{"compound": "fluorite-type nickel disilicide", "method": "PBEsol", "density of electronic states g(E) within roughly 0.4 eV on either side of the Fermi level [states/eV per atom]": 0.291}